{"compound": "Mn4Co3", "space_group": "R-3", "system": "Cd substituting for Mn (next to 6 Co and 2 Mn), 1 in 16", "method": "r²SCAN", "density of electronic states g(E) within roughly 0.4 eV on either side of the Fermi level [states/eV per atom]": 0.885, "spin polarization near the Fermi level [%]": 25.49, "total spin moment m_s of the cell [μB]": 63.89, "largest atomic spin magnetic moment [μB]": 3.679}
{"compound": "Ta₂V₃Mo", "space_group": "R3̄m, no. 166", "system": "Cr incorporated on the vanadium sublattice (Cr_V), 1 in 12", "method": "HSE06", "remark": "doubtful: the average over energy may be far from the value at the Fermi level itself, and can even change the other way", "density of electronic states g(E) within roughly 0.4 eV on either side of the Fermi level [states/eV per atom]": 0.322}
{"compound": "Ir₇NiSn₄", "space_group": "C2/m, no. 12", "method": "GGA-PBEsol", "density of electronic states g(E) within roughly 0.4 eV on either side of the Fermi level [states/eV per atom]": 0.637}
{"compound": "NbWRuCo5", "space_group": "Pmm2", "system": "neutral W vacancy, 32-atom cell", "method": "SOGGA11", "density of electronic states g(E) within roughly 0.4 eV on either side of the Fermi level [states/eV per atom]": 1.298}